Calculated properties

MACE-MPA-0 (machine-learned potential) predicts that Sr₂As₂O₂Se₃ in #12 (remark: without LO-TO splitting) has a maximum zone-center phonon frequency (no LO-TO splitting) of 685 cm^-1.
rev-vdW-DF2 predicts that Ge₂O₃ in #148 has a ΔEf of -1.6 eV per atom.
GW (G0W0@r²SCAN) gives C₄H₁₀F₄SnS₂ in #14 a theoretical band gap Eg of 7.4 eV.
r2SCAN gives Mn₄AlC₂As in #187 (spin polarization neglected) a DOS near EF (about ±0.2 eV) of 0.870 states/eV per atom and an E − EFM (FM-initialized reference) of 561.9 meV per Mn atom.
PBEsol gives Mg2Ta2O7 in C2/m (-0.5% uniaxial strain along [100]) a mh* (harmonic average over directions) of 1.594 m_0, a median optical transition energy E_med of 8.383 eV, a strain-induced change in total energy of 0.161 meV per atom and a uniaxial stress (+ tensile, − compressive) of -0.754 GPa.
rev-vdW-DF2 predicts that In4Ga2Te3Se3 in P3m1 has a ΔEf of -0.4 eV per atom.
LDA predicts that Zr2GeAsTe2 in P-4m2 has a ΔEf of -0.9 eV per atom.
r²SCAN+D4 gives CH₃F₂NOS in #2 ((100) in-plane biaxial strain of -2%) a strain-induced change in total energy of 0.510 meV per atom and an average in-plane stress (tensile positive) of -0.360 GPa.